{"formula": "Hf2Ni3Si4", "sg": "Cmce", "case": "+1% biaxial strain in the (001) plane", "xc": "PBE", "density of states within about 0.4 eV of the Fermi level [states/eV per atom]": 0.413, "energy relative to the unstrained cell [meV/atom]": 2.668, "mean in-plane stress, positive in tension [GPa]": 3.064}
{"formula": "NbO8W3", "sg": "C222, #21", "xc": "PBE", "density of states within about 0.4 eV of the Fermi level [states/eV per atom]": 0.264}
{"formula": "GaLi", "sg": "Fd-3m, #227", "case": "on the lattice of LiAl", "xc": "PBEsol+D3(BJ)", "density of states within about 0.2 eV of the Fermi level [states/eV per atom]": 0.185, "mean Fermi velocity [10⁵ m/s]": 5.509}
{"formula": "N2TaW", "sg": "P3m1, #156", "case": "-0.8% biaxial strain in the (0001) plane", "xc": "PET-OMAD-S (machine-learned potential)", "volume [Å³/atom]": 12}